ScS [P6_3/mmc], tungsten on the scandium site (WSc), 1-in-16 replacement by r²SCAN → density of states within about 0.4 eV of the Fermi level 0.469 states/eV per atom